With r2SCAN, we obtain for ScTi5N6 [C2/m] (at 8 GPa) a maximum distance from N to its first-shell neighbors of 2.159 Å and a (V − V0)/V0 of -2.682 %.
With r²SCAN+D3(BJ), we obtain for SiH2F2 [C2/c] a ΔEf of -1.66 eV atom⁻¹.
With PBEsol, we obtain for Li7Cu [Pmmm] a ΔEf of 0.03 eV atom⁻¹.
Calculations on TiCr2Ga5 [I4/mmm] with r2SCAN (remark: not the ground state) yield a DOS within ~0.2 eV of EF of 0.381 states/eV per atom, a spin polarisation of the electronic states near the Fermi level of 16.36 % and a maximum site-projected spin moment of 3.451 Bohr magnetons.
Calculations on SnCd3Se4 [I4/mmm] (under biaxial strain of -3% in the (001) plane) with PBEsol yield a DOS within ~0.2 eV of EF of 0.189 states/eV per atom, an E(ε) − E(0) of 20.38 meV per atom and a half-trace of the in-plane stress tensor (compression negative) of -4.948 GPa.
With PET-OMat-S (machine-learned potential), we obtain for PbSi4C5 [Cm] a ΔEf of 0.16 eV atom⁻¹.
With r²SCAN+SOC, we obtain for V2Ru3Ir3 [R-3m] a DOS within ~0.2 eV of EF of 0.762 states/eV per atom.
Calculations on Ca2LuRuO6 [P4/mmm] with HSE06 yield a maximum site-projected spin moment of 2.060 Bohr magnetons.
Calculations on Sn4C2TeSe [P-6m2] (at 6 GPa) with PBEsol+D3(BJ) yield an average volume per atom of 18.1 Å^3/atom.
Calculations on AlBAs2 [Cm] with PBEsol+D3 yield a calculated lowest direct bandgap of 0.558 eV.
Calculations on ordered YSc0.5Al0.5N2 [C2/m] (+1% strain applied along the [010] axis) with HSE06 yield a calculated lowest direct bandgap of 2.367 eV.
Calculations on Pb2SnZnS4 [Pm] (at 4 GPa) with PBEsol yield a me* of 0.40 m₀.